Calculated properties

According to PET-OMat-S (machine-learned potential), PtIn₂ (#225) has a bulk modulus of 87 GPa.
According to PET-OMat-S (machine-learned potential), TaSi₂C₃ (#156) has a bulk modulus of 197 GPa.